monoclinic Cd4SSe3 in C2/m, (010) surface plane, d_slab = 7.9 Å by DFT-HSE06 => ionization potential (IP) 5.55 eV
rhombohedral hexalithium uranate (Li6UO6) in R-3m, (10-11) surface plane, d_slab = 15.5 Å by DFT-HSE06 => ionization potential (IP) 5.72 eV